Simulation summary

When Ni on Pt's site in Rb2PtCl6 (space group Fm-3m) is calculated with HSE06 (remark: further charges may be stable), the transition level above valence band (0/-1) is 1.85 eV, the transition level below conduction band (0/-1) is 1.31 eV, the transition level above valence band (-1/-2) is 2.79 eV and the transition level below conduction band (-1/-2) is 0.37 eV. We ran r2SCAN on a (10-11)-oriented surface of rhombohedral Y4Ag2GaAl (space group R-3m) (Al-terminated, with Y beneath) and found that its work function is 3.7 eV. We ran HSE06 on the O(As)–Te(As) center in AlAs and found that its binding energy (positive if they attract) (Fermi level at the valence band's top) is -0.19 eV. We ran r2SCAN+U on a neutral P vacancy in Co2O(PO4) (space group I41/amd) (P-rich) (remark: Another defect let the crystal relax to a form that is 17 meV per atom lower, so the crystal is unstable at 0 K, and these numbers are for the undistorted form) and found that its formation energy is 13.3 eV. When interstitial Mg in MgSeO4 (space group Cmcm) is calculated with r2SCAN with HSE06 band edges (remark: further charges may be stable), the unpaired electrons (charge +2) is 0.00, the unpaired electrons (charge +1) is 1 and the unpaired electrons (charge 0) is 0.00. When the (100) surface of BaFeF4 (space group Cmc21) (ending in BaFeF4 over BaFeF4) is calculated with r2SCAN+U, the moment within spheres of topmost atoms (Fe) is 3.37 μB. When Se on N's site in wurtzite GaN (space group P63mc) is calculated with HSE06 (remark: further charges may be stable), the transition level below conduction band (+1/0) is 0.03 eV. When monoclinic CoPt2Te6 (space group C2/m) is calculated with r2SCAN+rVV10, the exfoliation energy is 27.7 meV/Å², the exfoliation energy is 122 meV/atom, the exfoliation energy from a better stacking is 35.1 meV/Å², the layer states at Fermi level is 0.27 per eV per atom and the layer work function is 5.03 eV. When monoclinic PuSnCl5 (space group P2_1/m) is calculated with r2SCAN+rVV10, the layer electron affinity is 5.39 eV, the layer net moment is 5 μB per formula unit, the layer thickness between outermost nuclei is 4.47 Å, the layer spacing in the crystal is 6.16 Å and the shortest contact between layers is 3.41 Å. When a V(Te) center in tetragonal AgCd2AlTe4 (space group I-42m) is calculated with r2SCAN+rVV10 with HSE06 band edges, the transition level above valence band (+2/0) is 0.53 eV, the transition level below conduction band (+2/0) is 1.29 eV, the transition level above valence band (0/-2) is 1.38 eV and the transition level below conduction band (0/-2) is 0.44 eV. We ran r2SCAN+rVV10 on orthorhombic CaAu2SnS4 (space group I222) and found that its exfoliation energy is 24.3 meV/Å², its exfoliation energy is 139 meV/atom and its layer ionisation energy is 6.67 eV. We ran r2SCAN with HSE06 band edges on a Cl(O) center in tetragonal Ta9VO25 (space group I-4) (at (0.06, 0.43, 0.49), Wyckoff 8g, synthesis conditions most conducive to this defect) and found that its formation energy with Fermi level at valence band top (charge +1) is -1.65 eV, its formation energy with Fermi level at valence band top (charge 0) is 1.29 eV and its formation energy with Fermi level at valence band top (charge -1) is 4.98 eV. We ran r2SCAN+rVV10 on a (201)-oriented surface of orthorhombic Ba3AlAs3 (space group Cmce) (Ba-terminated, with As, Ba, As, Al, Ba, As and Ba beneath) and found that its filled surface states above valence top is 0.12 eV and its tensile surface stress averaged over directions is 0.6 N/m. We ran RPA+ on HSE06's orbitals on interstitial chlorine (Cl(i)) diffusion in rutile SnO2 (+1 charge state) (remark: this method missed its lab check) and found that its migration barrier (along [0 0 1]) is 0.77 eV. When the (100) surface of NbIr (space group P4/mmm) (ending in half a plane of Ir over Nb) is calculated with r2SCAN, the work function is 4.3 eV. When the (11-1) surface of TaVO4 (space group P21/c) (ending in O over TaVO2) is calculated with r2SCAN+U, the filled surface states above valence top is 0.42 eV and the tensile surface stress averaged over directions is 0.9 N/m.